r2SCAN run on interstitial O near the interface of amorphous La2O3 on amorphous SiO2, 1.8 Å into the amorphous La2O3 from interface 1, bonded to 4 La at charge +2, bonded to 4 La at charge -2 (remark: one site in one model; includes a wider rearrangement of the stack; the defect moves or rebonds away from this site; not converged with the cell's size; the same calculation in HSE06 missed its lab check) finished: U_eff (q = 0) = 1.16 eV, U_eff (q = -1) = -0.83 eV